According to DFT-PBEsol, a neutral F interstitial in RuWO5 (Pmma) (28-atom cell, from the pure elements) has an energy of formation of -0.29 eV.